Simulation summary

We ran DFT (LDA) on a neutral tungsten self-interstitial (W(i)) in MoWSe4 (space group P-3m1, #164) (supercell of 36 atoms) and found that its maximum atom-resolved spin moment is 0.000 μB.

When GaIn3O6 (space group R3, #146) is calculated with WC, the E_form is -1.67 eV atom⁻¹.

When Al3GaN4 (space group P3m1, #156) is calculated with DFT-PBEsol, the volume is 10.7 Å^3/atom.

When a Ge3Si(11-20) slab (space group P3m1, #156) (9.9 Å thick hydrogen-passivated film) is calculated with PET-OMat-S (machine-learned potential), the surface formation energy with respect to the bulk and H2 molecules is 0.206 J m⁻².

When VZrN2 (space group P-3m1, #164) (at a (0001) biaxial strain of -4.5%, indices referred to the ordered structure's axes) is calculated with DFT-PBEsol, the density of electronic states g(E) within roughly 0.4 eV on either side of the Fermi level is 0.531 states/eV per atom.

When a Ti4ZrHfN6(100) slab (space group C2/m, #12) (9.2-Å-thick slab) is calculated with DFT-r2SCAN (remark: doubtful: it includes the strain energy of another functional's geometry), the surface energy σ is 2.96 J m⁻².

When a sheet of In3Ga3S3TeSe2 is calculated with DFT (LDA) (remark: doubtful: it includes the strain energy of another functional's geometry), the alloy formation energy referenced to the corresponding InGaSSe and InGaSTe sheets is -3.194 meV/atom.

We ran DFT-PBEsol on Al2Ga3AsSb4 (space group Imm2, #44) (remark: doubtful: the gap is so narrow that the bands may be inverted) and found that its harmonic mean of the directional hole effective masses is 0.066 m₀.

We ran DFT-PBEsol on GaAlCdS4 (space group I-4, #82) and found that its harmonic mean of the directional hole effective masses is 0.483 m₀, its Voigt–Reuss–Hill shear modulus is 22.78 GPa, its Hill Young's modulus EH is 57.77 GPa, its C11 is 61.61 GPa, its C12 is 27.64 GPa and its C13 is 34.58 GPa.

We ran PBE+D3 on a sodium substitutional on potassium (Na(K)) in CaKCO3F (space group P-6m2, #187) (1 in every 4 substituted) (remark: doubtful: it includes the strain energy of another functional's geometry) and found that its energy of substitution is 0.44 eV.

When O substituting for N (site 1 of 4) in AlB5N6 (space group R3) (1 in 24) is calculated with SevenNet-0 (machine-learned potential), the energy of substitution is -1.80 eV.

When a Ga2In3As5(11-20) slab (space group Cm, #8) (8.4-Å-thick slab) is calculated with DFT-PBEsol, the surface energy σ is 0.53 J m⁻².

When a HgMgSeTe(11-20) slab (space group R3m, #160) (8.9-Å-thick slab) is calculated with HSE06@PBE, the theoretical direct gap Eg,dir is 2.152 eV.

When a NiCoFe(11-20) slab (space group P3m1, #156) (3.7-Å-thick slab) is calculated with DFT-PBEsol, the surface energy σ is 2.71 J m⁻².

We ran LAK on GaTl2La3Mg3 (space group P-6, #174) and found that its theoretical band-gap energy is 0.00 eV.

When the (010) surface of Ni2GeSi (space group P21/m) (3.4 Å film) is calculated with SevenNet-0 (machine-learned potential), the surface energy σ is 1.14 J m⁻².